DFT results

We ran DFT (r2SCAN) on a (001)-oriented surface of Zn2Au5 in No. 15 (film thickness 3.7 Å) and found that its work function is 4.55 eV.

When HfGe3Si2N8 in No. 12 is calculated with hybrid DFT (HSE06), the theoretical largest energy gap near the Fermi level is 2.428 eV and the theoretical energy separation between the highest filled and lowest empty states is 2.428 eV.

When a neutral V(Pd) center in InAu4Pd in No. 12 (36-site supercell) is calculated with DFT-PBEsol, the electronic density of states near the Fermi level (within about 0.4 eV) is 0.321 states/eV per atom.

We ran DFT (r2SCAN) on a Pd(Pt) center in Pt2YB in No. 153 (sublattice concentration 1/18) and found that its substitution energy is 0.57 eV.

We ran HSE06+D3(BJ) on a Te(S) center (next to 3 Sn) in Sn3GeS4Se4 in No. 10 (sublattice concentration 1/8) and found that its theoretical largest energy gap near the Fermi level is 0.870 eV and its theoretical energy separation between the highest filled and lowest empty states is 0.870 eV.

When Pt2Rh4Sc2B in No. 139 is calculated with DFT (r2SCAN), the cell parameter a is 5.690 Å, the c lattice constant is 7.975 Å, the mass per unit volume is 11.61 g/cc, the average nearest-neighbor distance is 2.238 Å and the minimum interatomic distance is 2.065 Å.

We ran hybrid DFT (HSE06) on a (101)-oriented surface of InY8Se4 in No. 87 (film thickness 7.5 Å) and found that its theoretical E_g is 0.00 eV.

When VBa2O4 in No. 139 is calculated with DFT (r2SCAN) (remark: doubtful: the gap is so narrow that the bands may be crossed or inverted), the theoretical E_g is 0.06 eV.

When a (100)-oriented surface of Sn2Ir2Ce in No. 129 (film thickness 8.8 Å) is calculated with DFT-PBEsol, the theoretical E_g is 0.00 eV.

When AlPdCu5La2 in No. 8 is calculated with DFT (r2SCAN), the electronic density of states near the Fermi level (within about 0.4 eV) is 0.546 states/eV per atom.

We ran DFT (r2SCAN) on a Zr(Lu) center in hexagonal lutetium trihydride (sublattice concentration 1/6) and found that its cell parameter a is 6.055 Å, its c lattice constant is 6.297 Å, its mean dopant–neighbour distance over the 11 closest atoms is 2.122 Å and its change in average atomic volume is -2.817 %.

We ran PET-OMat-S (machine-learned potential) on Li2CuTaTe4 in P-42m and found that its stiffness matrix element C44 is 5.21 GPa, its maximum zone-centre vibrational frequency of the computational cell is 339.4 1/cm, its ν_VRH is 0.255, its polycrystalline longitudinal sound velocity is 1.976 km/s, its v_t (polycrystal) is 1.134 km/s and its θ_D from the mean sound velocity is 117.3 K.

We ran PET-MAD-S 1.6 (machine-learned potential) on a (100)-oriented surface of ZnSrBaP2 in No. 36 (film thickness 4.2 Å) and found that its specific surface energy is 0.70 J m⁻².

We ran TPSS on TlRbI2 in No. 166 and found that its cell volume per atom is 49.3 A^3/atom.

We ran Stillinger-Weber (force field) on HgCdTe2 in No. 31 and found that its mixing energy relative to CdTe and HgTe in the P42/mnm structure is -0.613 meV per atom.

We ran hybrid DFT (HSE06) on a neutral Sn(i) center in Sn3Si4 in No. 12 (42-atom cell, Si-rich growth conditions) (remark: doubtful: it includes the strain energy of another functional's geometry) and found that its ΔE_f is 3.09 eV.

We ran DFT (r2SCAN) on an Y(Hf) center in half-Heusler IrHfSb (sublattice concentration 1/16) and found that its cell parameter a is 6.316 Å, its mean dopant–neighbour distance over the 4 closest atoms is 2.851 Å and its change in average atomic volume is 0.769 %.

When a neutral As(Sb) center in In6PAs3Sb2 in No. 115 (24-site supercell) is calculated with HSEsol, the theoretical energy separation between the highest filled and lowest empty states is 0.066 eV.

When AgSr2Ge2 in No. 12 is calculated with DFT (r2SCAN), the cell parameter a is 11.50 Å, the unit cell dimension b is 4.615 Å, the c lattice constant is 11.46 Å, the mass per unit volume is 5.315 g/cc, the average nearest-neighbor distance is 2.858 Å and the β (conventional cell) is 118.3 degrees.

We ran hybrid DFT (HSE06) on a Co(Ge) center in L12 Ni3Ge in No. 221 (sublattice concentration 1/8) and found that its electronic density of states near the Fermi level (within about 0.4 eV) is 0.264 states/eV per atom, its spin polarisation near the Fermi level is 9.63 %, its net magnetic moment of the simulation cell (spin only) is 11.45 μB and its max. atomic spin moment m_s is 2.206 μB.

When the (11-20) surface of CaHg2 in P6/mmm (9.8 Å film) is calculated with hybrid DFT (HSE06) (remark: doubtful), the electronic density of states near the Fermi level (within about 0.2 eV) is 0.541 states/eV per atom.

When a Sn(Al) center in hexagonal cesium tetrafluoroaluminate in No. 189 (sublattice concentration 1/6) is calculated with DFT-PBEsol, the net magnetic moment of the simulation cell (spin only) is 1 μB and the max. atomic spin moment m_s is 0.227 μB.

We ran PET-OMat-S (machine-learned potential) on Ba2PN3 in No. 63 and found that its B_0 is 82 GPa.

When a neutral V(Ca) center in Ga4InZn3Ca2 in No. 115 (30-site supercell) is calculated with DFT (r2SCAN), the average outward breathing displacement of the defect's nearest neighbours is -0.013 Å and the largest displacement of a host atom is 0.081 Å.